Relaxed structures from a DFT study of the In vacancy at the In core of the Lomer edge dislocation in InP (F-43m)

They can include metastable forms and reference structures, such as a clean host or a free molecule. Learned potentials proposed many of the starting structures, and made any amorphous part.

The defect in the dipole's cell (In279P280, charge +1), relaxed in r2SCAN:
559
Lattice="20.6708 -20.9767 -2.0937 20.6722 20.9767 2.0832 0 0 16.707" pbc="T T T"
P 11.084 -5.443 -0.297
In 13.128 -6.916 -0.072
In 8.955 -6.835 -0.075
P 6.985 -5.309 -0.068
In 20.697 -18.769 -0.004
P 22.854 -17.262 0
P 18.724 -17.213 -0.005
In 21.269 -12.786 -0.005
In 25.402 -12.819 -0.005
In 17.217 -12.66 -0.001
In 13.133 -12.457 -0.005
P 27.557 -11.359 -0.008
P 23.354 -11.275 -0.006
P 19.29 -11.214 -0.005
P 11.024 -11.102 -0.002
P 15.239 -11.113 0.002
In 17.237 -6.869 -0.001
In 21.212 -6.747 -0.01
In 25.36 -6.74 -0.009
In 29.584 -6.657 -0.009
In 33.808 -6.659 -0.009
P 15.158 -5.473 0.008
P 19.134 -5.227 -0.011
P 23.239 -5.224 -0.009
P 27.415 -5.178 -0.008
P 35.976 -5.182 -0.009
P 31.694 -5.067 -0.009
In 16.222 -0.858 -0.006
In 1.546 -0.773 0.005
In 5.671 -0.812 0.006
In 20.438 -0.767 -0.008
In 24.669 -0.734 -0.007
In 34.413 -0.651 -0.01
In 38.691 -0.74 -0.01
In 28.959 -0.648 -0.008
P 13.099 -8.286 2.043
P 8.959 -8.242 2.03
In 10.99 -4.123 1.977
P 9.038 -2.585 1.978
P 12.928 -2.569 1.994
In 8.522 1.924 2.048
In 13.483 1.937 2.041
P 20.221 -20.212 2.085
In 19.002 -15.75 2.085
In 23.123 -15.792 2.087
P 21.111 -14.257 2.085
P 25.294 -14.341 2.076
P 17.116 -14.087 2.088
In 19.306 -9.771 2.085
In 23.369 -9.771 2.081
In 27.551 -9.807 2.08
In 11.015 -9.678 2.069
In 15.2 -9.673 2.064
P 17.279 -8.272 2.089
P 25.453 -8.263 2.079
P 21.317 -8.227 2.078
P 29.623 -8.215 2.079
In 7.052 -4.051 2.119
In 14.952 -4.005 2.057
In 18.886 -3.765 2.078
In 23.009 -3.738 2.08
In 27.258 -3.664 2.08
In 36.12 -3.668 2.08
In 31.69 -3.514 2.079
P 5.254 -2.291 2.084
P 16.766 -2.281 2.073
P 20.867 -2.219 2.078
P 25.039 -2.206 2.081
P 38.333 -2.212 2.079
P 29.359 -2.116 2.08
P 34.018 -2.12 2.079
In 4.204 2.18 2.1
In 17.815 2.168 2.072
In 22.006 2.215 2.081
In 37.279 2.247 2.078
In 26.098 2.253 2.083
In 29.912 2.76 2.081
In 33.465 2.756 2.079
P 11.008 3.178 2.073
P 15.539 3.549 2.054
P 6.483 3.558 2.067
P 19.84 3.706 2.077
P 23.981 3.771 2.083
P 27.805 4.074 2.083
P 35.572 4.07 2.078
P 31.69 4.472 2.081
In 8.946 7.999 2.086
In 13.1 7.998 2.083
In 17.318 8.159 2.081
In 21.465 8.213 2.082
In 25.515 8.34 2.087
In 29.585 8.523 2.082
P 11.023 9.596 2.084
P 15.162 9.617 2.082
P 19.369 9.705 2.083
P 23.446 9.792 2.081
P 27.496 9.888 2.089
In 17.367 14.236 2.085
In 21.534 14.241 2.086
In 25.592 14.218 2.06
P 19.489 15.748 2.084
P 23.608 15.761 2.084
P 11.014 -5.517 4.1
P 15.101 -5.425 4.145
In 9.638 -1.253 4.106
In 12.375 -1.256 4.131
In 15.372 5.061 4.15
In 27.531 11.339 4.146
P 25.475 12.773 4.149
In 20.698 -18.769 4.174
P 22.859 -17.271 4.172
P 18.724 -17.214 4.173
In 21.263 -12.783 4.172
In 25.405 -12.828 4.166
In 17.194 -12.636 4.164
In 13.122 -12.438 4.167
P 27.557 -11.363 4.167
P 23.354 -11.28 4.167
P 19.282 -11.211 4.173
P 11.017 -11.072 4.164
P 15.217 -11.078 4.156
In 8.947 -6.907 4.169
In 13.084 -6.905 4.15
In 17.185 -6.825 4.158
In 21.203 -6.746 4.165
In 25.357 -6.741 4.167
In 29.581 -6.658 4.167
In 33.802 -6.661 4.167
P 6.923 -5.438 4.216
P 19.125 -5.229 4.164
P 23.236 -5.228 4.166
P 27.414 -5.18 4.167
P 35.967 -5.183 4.167
P 31.691 -5.067 4.167
In 5.705 -0.868 4.172
In 1.556 -0.772 4.18
In 16.316 -0.849 4.166
In 20.477 -0.765 4.169
In 24.685 -0.733 4.171
In 34.413 -0.65 4.168
In 38.693 -0.74 4.168
In 28.965 -0.647 4.169
P 7.925 0.586 4.165
P 14.089 0.587 4.152
P 3.745 0.726 4.18
P 18.287 0.733 4.166
P 22.484 0.772 4.171
P 26.697 0.832 4.172
P 36.681 0.827 4.167
P 30.572 1.379 4.17
P 32.805 1.377 4.17
In 11.017 4.781 4.165
In 6.666 5.063 4.16
In 19.591 5.188 4.165
In 23.715 5.241 4.173
In 27.694 5.51 4.172
In 35.687 5.503 4.168
In 31.691 5.824 4.17
P 8.921 6.422 4.169
P 13.118 6.42 4.165
P 17.417 6.633 4.161
P 21.604 6.73 4.169
P 25.6 6.907 4.176
P 29.588 7.139 4.174
P 33.796 7.135 4.17
In 11.024 11.159 4.173
In 15.171 11.168 4.172
In 19.359 11.208 4.173
In 23.451 11.251 4.163
P 17.268 12.711 4.172
P 13.096 12.76 4.172
P 21.409 12.756 4.171
In 19.693 17.231 4.175
In 23.814 17.215 4.179
P 21.824 18.751 4.177
In 15.21 -9.683 6.25
P 13.112 -8.304 6.245
P 17.268 -8.249 6.245
In 11.016 -4.138 6.241
In 14.988 -4.02 6.241
P 9.069 -2.588 6.234
P 12.969 -2.595 6.233
In 13.532 1.984 6.247
P 27.501 9.926 6.24
P 20.224 -20.215 6.261
In 23.122 -15.796 6.257
In 18.992 -15.742 6.257
P 21.11 -14.261 6.256
P 25.289 -14.336 6.259
P 17.107 -14.074 6.253
In 19.294 -9.754 6.252
In 23.368 -9.772 6.253
In 27.549 -9.807 6.254
In 11.018 -9.682 6.262
P 8.928 -8.299 6.268
P 25.452 -8.264 6.254
P 21.317 -8.227 6.253
P 29.622 -8.216 6.254
In 7.052 -4.015 6.303
In 18.906 -3.767 6.254
In 23.021 -3.743 6.256
In 27.264 -3.666 6.256
In 36.12 -3.67 6.256
In 31.692 -3.516 6.256
P 5.242 -2.287 6.27
P 16.793 -2.285 6.25
P 20.886 -2.222 6.255
P 25.048 -2.208 6.257
P 38.334 -2.212 6.255
P 29.363 -2.118 6.256
P 34.019 -2.121 6.255
In 8.508 1.977 6.256
In 4.208 2.167 6.266
In 17.839 2.179 6.255
In 22.018 2.221 6.26
In 37.277 2.248 6.256
In 26.103 2.257 6.261
In 29.913 2.762 6.259
In 33.465 2.758 6.258
P 11.02 3.183 6.257
P 6.466 3.582 6.261
P 15.577 3.585 6.254
P 19.858 3.721 6.261
P 23.99 3.78 6.265
P 27.809 4.081 6.263
P 35.572 4.072 6.258
P 31.691 4.475 6.261
In 8.945 7.992 6.258
In 13.101 7.99 6.257
In 17.313 8.145 6.256
In 21.467 8.213 6.257
In 25.526 8.362 6.253
In 29.582 8.544 6.254
P 11.023 9.589 6.259
P 15.16 9.611 6.258
P 19.362 9.697 6.259
P 23.445 9.798 6.256
In 25.517 14.143 6.273
In 17.354 14.231 6.261
In 21.507 14.229 6.263
P 19.471 15.744 6.262
P 23.58 15.745 6.263
In 20.697 -18.769 8.347
P 22.856 -17.266 8.347
P 18.724 -17.213 8.343
In 21.264 -12.783 8.34
In 25.399 -12.817 8.342
In 17.199 -12.642 8.342
P 27.555 -11.358 8.343
P 23.35 -11.273 8.343
P 19.284 -11.211 8.333
P 15.223 -11.087 8.339
In 13.093 -6.909 8.339
In 17.2 -6.836 8.337
In 21.211 -6.75 8.343
In 25.362 -6.743 8.344
In 29.584 -6.66 8.343
In 33.805 -6.661 8.343
P 15.117 -5.438 8.33
P 19.134 -5.233 8.341
P 23.242 -5.23 8.344
P 27.417 -5.181 8.344
P 35.97 -5.184 8.344
P 31.694 -5.068 8.344
In 9.655 -1.249 8.338
In 12.392 -1.246 8.327
In 16.33 -0.853 8.337
In 20.484 -0.767 8.344
In 24.689 -0.735 8.345
In 34.415 -0.652 8.344
In 38.695 -0.742 8.344
In 28.967 -0.649 8.345
P 14.106 0.591 8.344
P 18.295 0.733 8.344
P 22.488 0.771 8.346
P 26.7 0.831 8.347
P 36.682 0.824 8.343
P 30.573 1.376 8.345
P 32.806 1.373 8.344
In 11.02 4.783 8.346
In 27.696 5.523 8.348
In 35.679 5.514 8.343
In 31.686 5.837 8.345
P 29.586 7.158 8.348
P 33.789 7.151 8.343
In 11.023 11.158 8.346
In 15.166 11.165 8.347
In 19.348 11.204 8.348
P 17.261 12.709 8.349
P 13.093 12.759 8.348
In 13.121 -12.436 8.351
P 11.015 -11.07 8.361
In 8.95 -6.904 8.365
P 11.023 -5.52 8.382
P 6.939 -5.416 8.407
In 5.71 -0.86 8.357
In 1.558 -0.775 8.356
P 7.936 0.585 8.356
P 3.747 0.727 8.357
In 6.663 5.075 8.353
In 15.379 5.068 8.355
In 19.603 5.199 8.351
In 23.726 5.259 8.351
P 8.923 6.425 8.351
P 13.121 6.422 8.35
P 17.424 6.639 8.354
P 21.614 6.746 8.357
P 25.61 6.934 8.352
In 23.424 11.227 8.361
In 27.503 11.3 8.352
P 21.396 12.75 8.351
P 25.446 12.735 8.372
In 19.692 17.23 8.351
In 23.806 17.201 8.354
P 21.826 18.749 8.351
P 20.221 -20.212 10.438
In 23.12 -15.791 10.434
In 19 -15.749 10.431
P 21.109 -14.255 10.431
P 25.281 -14.325 10.432
P 17.115 -14.085 10.425
In 19.314 -9.776 10.424
In 23.372 -9.771 10.433
In 27.553 -9.806 10.432
In 15.218 -9.691 10.432
P 13.116 -8.311 10.432
P 17.288 -8.277 10.412
P 25.456 -8.263 10.433
P 21.321 -8.228 10.433
P 29.625 -8.214 10.433
In 15.001 -4.03 10.418
In 18.909 -3.774 10.43
In 23.021 -3.743 10.432
In 27.264 -3.667 10.433
In 36.124 -3.67 10.432
In 31.694 -3.516 10.432
P 12.97 -2.604 10.434
P 5.252 -2.288 10.445
P 16.794 -2.286 10.428
P 20.884 -2.222 10.433
P 25.048 -2.207 10.434
P 38.338 -2.214 10.433
P 29.364 -2.118 10.434
P 34.022 -2.122 10.433
In 8.511 1.975 10.443
In 4.204 2.173 10.441
In 17.829 2.173 10.434
In 22.014 2.219 10.433
In 37.278 2.248 10.429
In 26.102 2.255 10.434
In 29.913 2.761 10.431
In 33.465 2.758 10.431
P 11.013 3.182 10.443
P 19.85 3.714 10.437
P 23.987 3.777 10.434
P 27.808 4.078 10.431
P 35.572 4.071 10.427
P 31.69 4.475 10.428
In 8.945 8.001 10.435
In 13.101 7.999 10.436
In 17.321 8.159 10.439
In 29.582 8.545 10.441
P 11.024 9.596 10.437
P 15.163 9.616 10.438
P 19.371 9.707 10.442
In 17.358 14.231 10.438
In 21.512 14.23 10.44
P 19.476 15.745 10.439
P 23.587 15.744 10.444
In 11.012 -9.674 10.457
P 8.957 -8.234 10.507
In 11.02 -4.143 10.508
In 7.051 -4.032 10.523
P 9.072 -2.591 10.478
In 13.508 1.944 10.452
P 6.47 3.579 10.452
P 15.554 3.561 10.452
In 21.476 8.224 10.453
In 25.528 8.364 10.451
P 23.455 9.813 10.473
P 27.502 9.929 10.465
In 25.535 14.153 10.467
In 20.693 -18.767 12.526
P 22.849 -17.26 12.524
P 18.721 -17.211 12.522
In 21.269 -12.786 12.522
In 25.402 -12.818 12.523
In 17.217 -12.66 12.515
In 13.136 -12.456 12.522
P 27.556 -11.357 12.522
P 23.354 -11.274 12.522
P 19.291 -11.214 12.518
P 11.025 -11.105 12.523
P 15.24 -11.111 12.509
In 13.178 -6.961 12.547
In 17.259 -6.878 12.504
In 21.222 -6.749 12.524
In 25.365 -6.742 12.523
In 29.587 -6.658 12.522
In 33.813 -6.659 12.521
P 15.181 -5.484 12.476
P 19.146 -5.228 12.524
P 23.246 -5.225 12.524
P 27.419 -5.178 12.522
P 35.982 -5.183 12.521
P 31.698 -5.067 12.521
In 9.67 -1.188 12.512
In 5.665 -0.863 12.542
In 16.303 -0.858 12.512
In 1.554 -0.773 12.536
In 20.468 -0.768 12.52
In 24.681 -0.735 12.522
In 34.415 -0.651 12.52
In 38.694 -0.74 12.521
In 28.964 -0.648 12.522
P 3.73 0.745 12.533
P 18.269 0.725 12.525
P 22.475 0.769 12.523
P 26.694 0.83 12.523
P 36.682 0.825 12.518
P 30.571 1.378 12.52
P 32.805 1.375 12.519
In 11.012 4.798 12.525
In 6.655 5.093 12.53
In 15.375 5.082 12.526
In 19.592 5.191 12.527
In 23.716 5.24 12.525
In 27.695 5.509 12.523
In 35.688 5.503 12.516
In 31.692 5.825 12.518
P 8.917 6.435 12.525
P 13.117 6.43 12.525
P 17.423 6.644 12.527
P 21.606 6.729 12.531
P 25.601 6.906 12.525
P 29.588 7.138 12.519
P 33.797 7.136 12.514
In 11.027 11.162 12.525
In 15.176 11.172 12.526
In 19.369 11.215 12.53
P 17.275 12.714 12.529
P 13.1 12.762 12.526
P 21.421 12.762 12.536
In 19.698 17.23 12.528
In 23.812 17.21 12.528
P 21.829 18.752 12.529
In 8.956 -6.819 12.607
In 12.418 -1.419 12.609
P 14.028 0.523 12.566
P 7.907 0.576 12.567
In 23.479 11.281 12.564
In 27.532 11.343 12.558
P 25.504 12.817 12.614
P 11.134 -5.501 12.729
P 7.069 -5.19 12.769
P 10.977 -4.214 14.535
P 20.215 -20.211 14.614
In 23.121 -15.793 14.616
In 19 -15.749 14.612
P 21.11 -14.257 14.612
P 25.282 -14.326 14.613
P 17.116 -14.083 14.611
In 19.319 -9.776 14.61
In 23.376 -9.773 14.612
In 27.554 -9.806 14.611
In 11.024 -9.712 14.612
In 15.259 -9.738 14.611
P 13.152 -8.384 14.605
P 8.937 -8.33 14.615
P 17.294 -8.274 14.608
P 25.458 -8.263 14.611
P 21.327 -8.229 14.611
P 29.625 -8.213 14.61
In 15.009 -4.151 14.591
In 18.851 -3.767 14.61
In 22.994 -3.739 14.611
In 27.253 -3.664 14.61
In 36.133 -3.668 14.609
In 31.693 -3.516 14.61
P 12.791 -2.984 14.603
P 5.337 -2.276 14.637
P 16.691 -2.298 14.609
P 20.838 -2.224 14.611
P 25.028 -2.208 14.611
P 38.353 -2.216 14.609
P 29.357 -2.118 14.61
P 34.025 -2.122 14.609
In 8.481 2 14.646
In 13.49 1.995 14.621
In 4.195 2.179 14.625
In 17.815 2.174 14.612
In 22.005 2.216 14.612
In 37.277 2.248 14.607
In 26.097 2.252 14.612
In 29.912 2.759 14.609
In 33.464 2.756 14.609
P 10.997 3.201 14.611
P 6.448 3.601 14.618
P 15.552 3.575 14.612
P 19.841 3.708 14.614
P 23.981 3.77 14.614
P 27.805 4.073 14.611
P 35.571 4.07 14.606
P 31.69 4.472 14.608
In 8.946 8.002 14.616
In 13.1 8.002 14.613
In 17.319 8.162 14.613
In 21.466 8.214 14.616
In 25.518 8.339 14.614
In 29.584 8.523 14.611
P 11.023 9.598 14.614
P 15.163 9.619 14.614
P 19.37 9.707 14.616
P 23.449 9.791 14.623
P 27.496 9.889 14.613
In 17.377 14.238 14.616
In 21.554 14.244 14.622
P 19.504 15.747 14.619
P 23.636 15.763 14.628
In 25.675 14.288 14.708
In 7.549 -3.533 14.824
In 9.341 -1.62 16.287
In 12.133 -1.382 16.561
P 13.907 0.467 16.645
P 7.96 0.51 16.666
P 18.218 0.707 16.692
P 3.708 0.756 16.72
P 22.455 0.763 16.699
P 26.686 0.828 16.701
P 36.679 0.826 16.696
P 30.569 1.377 16.698
P 32.803 1.374 16.697
In 11.013 4.795 16.703
In 6.653 5.088 16.71
In 15.376 5.083 16.698
In 19.592 5.191 16.7
In 23.715 5.24 16.702
In 27.694 5.506 16.701
In 35.69 5.502 16.696
In 31.693 5.823 16.698
P 8.916 6.432 16.703
P 13.117 6.43 16.7
P 17.423 6.645 16.699
P 21.605 6.73 16.702
P 25.602 6.905 16.704
P 29.589 7.134 16.7
P 33.799 7.133 16.695
In 11.027 11.162 16.703
In 15.174 11.172 16.702
In 19.363 11.214 16.704
In 23.447 11.251 16.703
In 27.506 11.283 16.705
P 17.272 12.715 16.703
P 13.099 12.762 16.703
P 21.414 12.761 16.706
P 25.48 12.756 16.711
In 19.726 17.238 16.705
In 23.894 17.226 16.71
P 21.877 18.744 16.707
